Calculated properties

Compound, Space group, Case, Method, Remark, Enthalpy relative to the R-3m phase [meV per atom]
TiSe2, P63mc, at 4 GPa, HSE06+D3(BJ), doubtful: it includes the strain energy of another functional's geometry, -79.15